Computed values

Compound  System  Method  Remark  Result
zb-Al0.67Sc0.33N supercell whose cation sublattice is 4.17% calcium and whose anion sublattice is 4.17% oxygen  fully relaxed Al30Sc16Ca2N46O2 supercell, one special quasi-random structure  r2SCAN+rVV10  -  volume per cation site 23.74 Å3
wurtzite Zn0.67Mg0.33O doped with 8.33% Sr on the cation sites  zero stress, single Zn28Mg16Sr4O48 SQS, lowest-energy unconstrained switching path found, 48 f.u. reversed  r2SCAN+rVV10  -  volume per cation at the transition state 25.03 Å3; ratio of lattice constants c/a at the transition state 1.577; calculated band-gap energy (at the transition state) 2.10 eV
polar orthorhombic (Pca21) Hf0.5Zr0.5O2 with Er on 6.25% of the cation sites and compensating vacancies on 1.56% of the O sites  stress-free, one quasi-random Hf15Zr15Er2O63 cell, uniform polarization reversal with the polar and spacer layers swapping roles  r2SCAN+rVV10  4f levels left out  volume per cation at the transition state 33.82 Å3; calculated band-gap energy (at the transition state) 4.11 eV
tetragonal (P42/nmc) Hf0.5Zr0.5O2 with Sm on 6.25% of the cation sites and compensating vacancies on 1.56% of the O sites  stress-free, one quasi-random Hf15Zr15Sm2O63 cell  r2SCAN+rVV10  the tetragonal cell is distorted, and is tetragonal only on average  volume per cation site 33.77 Å3
Hf0.5Zr0.5O2 in the tetragonal P42/nmc phase with 6.25% tellurium substitution on the cation sublattice  fully relaxed Hf15Zr15Te2O64 supercell, one special quasi-random structure  r2SCAN+rVV10  -  volume per cation site 33.85 Å3
ZnO (wurtzite), Li content 16.7% and B content 16.7% of cation sites  zero stress, single Zn32Li8B8O48 SQS, lowest-energy unconstrained switching path found, 48 f.u. reversed  r2SCAN+rVV10  -  volume per cation at the transition state 21.61 Å3; ratio of lattice constants c/a at the transition state 1.619; calculated band-gap energy (at the transition state) 1.64 eV
t-HfO2:Mg (P42/nmc) with 6.25% Mg on the cation sublattice and 3.12% charge-compensating V_O on the O sublattice  fully relaxed Hf30Mg2O62 supercell, one special quasi-random structure  r2SCAN+rVV10  the tetragonal cell is distorted, and is tetragonal only on average  volume per cation site 32.85 Å3
antipolar Pbca phase of HfO2  ε_xx = ε_yy = +2% referred to the polar phase's (111) plane, this phase's own lowest-energy orientation  r2SCAN+rVV10  -  volume per cation site 33.74 Å3; mean in-plane stress (tensile positive) 8.7 GPa
Y-doped m-Hf0.5Zr0.5O2 (P21/c), 6.25 cat% Y, with 1.56% compensating O vacancies  coherent with the (001) plane of the polar phase at +3% biaxial strain, in its own most stable orientation, one SQS supercell (Hf15Zr15Y2O63)  r2SCAN+rVV10  -  volume per cation site 35.65 Å3; mean in-plane stress (tensile positive) 3.8 GPa
Y,Ta-codoped polar orthorhombic Hf0.5Zr0.5O2 (Pca2₁) with 6.25% Y and 6.25% Ta on the cation sites  zero pressure, single Hf14Zr14Y2Ta2O64 SQS realization, uniform (no nucleation or domain walls) switching through the tetragonal phase  r2SCAN+rVV10  -  volume per cation at the transition state 33.79 Å3; calculated band-gap energy (at the transition state) 4.32 eV
tin-doped Hf0.5Zr0.5O2, orthorhombic, space group Pbcn (No. 60), 37.5% cation-site doping  fully relaxed Sn12Hf10Zr10O64 supercell, one special quasi-random structure  r2SCAN+rVV10  -  volume per cation site 36.21 Å3
monoclinic (P21/c) HfO2 with Sc on 6.25% of the cation sites and compensating vacancies on 1.56% of the O sites  clamped to the polar phase's (001) plane at +2% biaxial strain, in its own lowest orientation, one quasi-random Hf30Sc2O63 cell  r2SCAN+rVV10  -  volume per cation site 34.40 Å3; mean in-plane stress (tensile positive) 0.0 GPa
wurtzite GaN with Li on 12.5% of the cation sites and Ti on 25% of the cation sites  stress-free, one quasi-random Ga30Ti12Li6N48 cell  r2SCAN+rVV10  -  volume per cation site 23.01 Å3; c/a ratio 1.576; average internal parameter u 0.3864
polar orthorhombic (space group No. 29) Hf0.5Zr0.5O2 co-substituted with Y (6.25% of cation sites) and Sc (6.25% of cation sites) plus compensating O-site vacancies (3.12% of O sites)  fully relaxed Hf14Zr14Y2Sc2O62 supercell, one special quasi-random structure  r2SCAN+rVV10  the polar phase is strongly distorted  volume per cation site 33.69 Å3; mean polar displacement of the anions from their fluorite sites 0.166 Å
wurtzite AlN doped with 33.3% Er on the cation sites  fully relaxed Al32Er16N48 supercell, one special quasi-random structure  r2SCAN+rVV10  -  volume per cation site 24.78 Å3; c/a ratio 1.546; average internal parameter u 0.3922
polar Pca2₁ phase of HfO2 with 3.12 cat.% Te  fully relaxed, one Hf31TeO64 SQS, uniform shift-across (SA) switching path through Pbcm, O passing through the cation planes  r2SCAN+rVV10  -  volume per cation at the transition state 32.55 Å3; calculated band-gap energy (at the transition state) 3.91 eV
P42/nmc tetragonal Hf0.5Zr0.5O2:(Y,F), Y on 6.25% of cation sites, F on 3.12% of anion sites  fully relaxed Hf15Zr15Y2O62F2 supercell, one special quasi-random structure  r2SCAN+rVV10  -  volume per cation site 33.67 Å3
antipolar orthorhombic (Pbca) Hf0.5Zr0.5O2 doped with 3.12 cat.% Mg, charge-compensated by oxygen vacancies on 1.56% of the O sites  coherent with the (001) plane of the polar phase at +2% biaxial strain, in its own most stable orientation, one SQS supercell (Zr16Hf15MgO63)  r2SCAN+rVV10  -  volume per cation site 33.93 Å3; mean in-plane stress (tensile positive) 6.8 GPa
wurtzite GaN doped with 8.33% Gd on the cation sites  Ga44Gd4N48 SQS (one configuration), (0001) film strained biaxially by -1%, homogeneous +P to -P or reverse switching through the layered hexagonal structure  r2SCAN+rVV10  4f levels left out  volume per cation at the transition state 23.68 Å3; ratio of lattice constants c/a at the transition state 1.665; calculated band-gap energy (at the transition state) 2.28 eV
polar orthorhombic (Pca21) ZrO2 with Sc on 6.25% of the cation sites and compensating vacancies on 1.56% of the O sites  (001) film at +2% biaxial strain, one quasi-random Zr30Sc2O63 cell, uniform polarization reversal with the polar and spacer layers swapping roles  r2SCAN+rVV10  -  volume per cation at the transition state 35.09 Å3; calculated band-gap energy (at the transition state) 3.95 eV
polar Pca2₁ phase of HfO2 with 3.12 cat.% Si  fully relaxed Hf31SiO64 supercell, one special quasi-random structure  r2SCAN+rVV10  -  volume per cation site 33.00 Å3; mean polar displacement of the anions from their fluorite sites 0.261 Å
NaCl-type Al0.75Sc0.25N with Si on 18.8% of cation sites, compensated by 6.25% cation-site vacancies  fully relaxed Al24Sc12Si9N48 supercell, one special quasi-random structure  r2SCAN+rVV10  -  volume per cation site 17.99 Å3
wurtzite Al0.67Sc0.33N doped with 8.33% In on the cation sites  zero stress, single Al28Sc16In4N48 SQS, lowest-energy unconstrained switching path found, 48 f.u. reversed  r2SCAN+rVV10  -  volume per cation at the transition state 24.00 Å3; ratio of lattice constants c/a at the transition state 1.512; calculated band-gap energy (at the transition state) 3.10 eV
wurtzite-structure ZnO  (0001) film, ε_xx = ε_yy = 0%  r2SCAN+rVV10  -  volume per cation site 23.41 Å3; c/a ratio 1.611; average internal parameter u 0.3795; mean in-plane stress (tensile positive) 0.0 GPa